DFT (r2SCAN) run on nitrogen-on-oxygen substitutional defect in InGaZnO4 (amorphous), at the oxygen site bound to gallium at 1.83 and 1.85 Å and to zinc at 1.96 Å before defect formation (remark: a learned potential made the glass; not checked against measurements, and a related check on crystals missed; one site in one model) finished: reaction energy for filling the oxygen vacancy with ½N2 (charge state 0 → -1, Fermi level at the CBM, negative if favorable) = 0.16 eV, reaction energy for filling the oxygen vacancy with ½N2 (charge state +2 → -1, Fermi level at the CBM, negative if favorable) = 0.41 eV